According to DFT (r2SCAN), LiTlOs2O8 in C2/m has a calculated energy gap of 0.0 eV.

According to hybrid DFT (HSE06), Rb5PuO4 in P-1 has a calculated energy gap of 0.2 eV.